Computed values

Task: estimate the r²SCAN+rVV10 result for RbCl3 (R-3m).
Answer: density-of-states mass of the electrons 4.47 mₑ, electron mass in the lightest direction 0.52 mₑ, electron mass in the heaviest direction 8.90 mₑ, electrons' distance to the next band at their edge 4.26 eV, density-of-states mass of the holes 12.62 mₑ and hole mass in the lightest direction 2.48 mₑ

Q: What does r²SCAN, from the Fermi surface give for Ca1 Ni5 (P6/mmm)?
A: The mean plasma frequency is 4.28 eV.